Calculated properties

Compound  Space group  Case  Method  Formation energy per atom [eV per atom]
Sc5SbSe4Te5  Cm  -  DFT-LDA  -1.21
Zn3CdO4  Cm  P1-type order, 46% pairs of dissimilar atoms  GGA-PBEsol  -1.35